First-principles data

r2SCAN ΔSCF on r2SCAN+rVV10 geometries run on adsorbate-free Ru (0001) facet, surface Ru atom (bonded to 9 Ru, and to N of the adsorbate; level with the adsorbate-free surface's top heavy atom; one of 3 alike) beside intact adsorbed benzotriazole, adsorbate coverage of 0.99 per nm² (remark: its lab check passed, but had no case like this) finished: Ru 3d5/2 core-electron binding energy (CEBE) from EF on a scale anchored to one measured line = 279.72 eV, ruthenium 3d5/2 core-electron binding energy shift (ΔCEBE) from the same level in the substrate = -0.28 eV, Ru 3d5/2 BE shift from the substrate line (initial-state part only) = -0.24 eV, Ru 3d5/2 core-level shift from the substrate line (final-state part only) = -0.04 eV